Calculated properties

DFT (LDA) predicts that SiC3 (space group P-4m2) (remark: doubtful: the cell and its end members may not have kept one structure) has an energy of mixing from C and Si in the Fd-3m structure of 408.8 meV/atom.

MACE-MPA-0 (machine-learned potential) predicts that zinc-blende SiC has an energy of mixing from C and Si in the Fd-3m structure of -277.9 meV/atom.

PET-OMat-S (machine-learned potential) predicts that C3 Si5 (space group P-43m, #215) has an energy of mixing from C and Si in the Fd-3m structure of 136.0 meV/atom.

PET-MAD-S 1.6 (machine-learned potential) predicts that C5 Si3 (space group P-43m, #215) has an energy of mixing from C and Si in the Fd-3m structure of 84.49 meV/atom.

DFT-PBE gives Si3C (space group P-4m2) (remark: doubtful: it includes the strain energy of another functional's geometry) an energy of mixing from C and Si in the Fd-3m structure of 243.4 meV/atom.